Task: estimate the TASK on r2SCAN geometries result for germanium-doped InAlP2 (P-4m2) containing 6.8×10²⁰ cm⁻³ of substitutional Ge_Al (6.25% of that sublattice) (ordered alloy, periodic array of neutral dopants, at the undoped r2SCAN lattice, no spin-orbit coupling) (remark: not checked against measurements).
Answer: Ge contribution to the conduction band minimum 3.1 % and minority-spin CBM minus majority-spin CBM 0.029 eV